First-principles data

Formula	System	Functional	Remark	Desorption energy of the etching product [eV]
F-covered amorphous HfO₂ (6.7 F atoms/nm²)	reaction HfBr2* + 2 F* → Hf vacancy + HfF2Br2(g) at a top Hf atom (originally bonded to 5 F and 1 O), 1.19 nm^2 surface supercell	HSE06-D3(BJ)//r2SCAN+rVV10	not checked against measurements; a state may be metastable; one patch of a glass that a learned potential made; the surface is metastable, as it has a lower form	4.14
α-AlF₃(01-12) at its fivefold-coordinated site	reaction Al(acnac)* + 2 F* → Al vacancy + AlF2(acnac)(g) (acnac = 4-iminopent-2-en-2-olate) at a top Al atom (originally bonded to 5 F), 1.92 nm^2 surface supercell	r2SCAN+rVV10	not checked against measurements	5.68